Calculations on tin silicide (SnSi2) (Fm-3m) (at 3 GPa) with GGA-PBEsol yield a density of states within about 0.2 eV of the Fermi level of 0.575 states/eV per atom, a mean Fermi velocity of 11.23 10⁵ m/s and an enthalpy relative to the Imma structure of 552.6 meV/atom. Calculations on a freestanding sheet of niobium tungsten telluride (NbWTe4) (under an in-plane biaxial strain of +3%) with GGA-PBE yield an energy relative to the unstrained cell of 15.42 meV/atom and a mean in-plane stress, positive in tension of 2.130 N/m. Calculations on VTaCSi (R3m) with vdW-DF yield a density of states within about 0.2 eV of the Fermi level of 0.917 states/eV per atom and a mean Fermi velocity of 3.414 10⁵ m/s. Calculations on VPtSe2Te2 (Pm) with HSE06 yield a largest spin moment on one atom of 1.442 μB.